SiC [F-43m], Mo on Si's site at the Si core of the 90° Shockley partial, Burgers vector 1/6⟨112⟩, line along ⟨110⟩, glide plane (111), core structure: glide set, with the double-period reconstruction, one defect per 12.3 Å of line; HSE06 on r2SCAN geometries (remark: the same calculation in r2SCAN missed its lab check in Si); dislocation binding energy of the defect with charge +1, positive if attractive 0.96 eV; dislocation binding energy of the defect with charge 0, positive if attractive 1.07 eV